First-principles data

Compound	Symmetry	Case	Theory	Remark	Defect formation energy relative to the lowest-energy C site at the Pt-rich limit where a native defect becomes spontaneous [eV]	Defect formation energy relative to the lowest-energy C site at the Al-rich limit where a native defect becomes spontaneous [eV]	Formation energy above that of the most favorable C site, for chemical potentials at the middle of their allowed range [eV]
Pt<sub>2</sub>Al<sub>3</sub>	P-3m1, #164	off-center substitutional C at the Al site, the 1a Al site	r²SCAN	not checked against measurements	0.25	3.68	1.51